Computed values

Formula	Case	Theory	Remark	Minimum bond length from adsorbed-species nitrogen to surface nickel [angstrom]	Minimum bond length from adsorbed-species nitrogen to surface aluminum [angstrom]	Nitrogen–hydrogen bond length in the adsorbate [angstrom]
NH adsorbed on the mixed aluminum/nickel-terminated (110) face of NiAl already covered with 7.5 Al(CH3) species per square nanometer	surface cell area 0.94 nm²	rev-vdW-DF2	an adsorbed state may be short-lived	2.01	2.01	1.02